A Zn atom (bonded to 4 O at 1.86 to 2.38 Å) in amorphous InGaZnO4 of low density (5.24 g/cm³) (defect-free, quenched sample 3) was studied in r²SCAN with semicore states (remark: such values missed their lab check; a learned potential made the glass), where its quadrupole coupling C_Q of ⁶⁷Zn equals 43.5 MHz.

Within HSE06 on r²SCAN+rVV10 geometries, polar orthorhombic (Pca21) HfO2 with Al on 6.25% of the cation sites, Ce on 3.12% of the cation sites and compensating vacancies on 1.56% of the O sites (stress-free, one quasi-random Hf29Al2CeO63 cell) (remark: not checked against measurements) is found to have a theoretical band gap (counting any defect levels) of 3.5 eV.

HF2⁻-induced splitting of GeH(SiH3)2-SiH3 (SiGe model cluster) at its Ge–Si bond under aqueous conditions (3 further explicit waters, etchant at 1 mol/L, direct path with no adduct) was studied in ωB97M-V/SMD//B3LYP-D4 (remark: this method missed its lab check), where its electronic energy of the reactant complex relative to the separated reactants equals -22.7 kJ/mol, its electronic energy of the transition state relative to the separated reactants (Si-F forms, Ge-F forms, Ge-Si breaks and H transfer) equals 118.8 kJ/mol and its electronic energy of the product complex relative to the separated reactants equals -25.3 kJ/mol.

The reaction O-H* + HfCl4 → O-HfCl3* + HCl at a full inhibitor layer of 3-hexyne (bound by hexyne + H* → C6H11*; 2.8 per nm²), less one molecule per cell, on Cu2O(100) with 5.6 bridging OH per nm² (a model of copper's native oxide) (1.43 nm² cell) was studied in r²SCAN+rVV10 (remark: an unconfirmed saddle; other bonds change too), where its Bader charge of the reacting O atom at the transition state equals -1.24 e, its Bader charge of the reacting H atom at the transition state equals 0.43 e, its Bader charge of the reacting Hf atom at the transition state equals 2.53 e and its Bader charge of the reacting Cl atom at the transition state equals -0.49 e.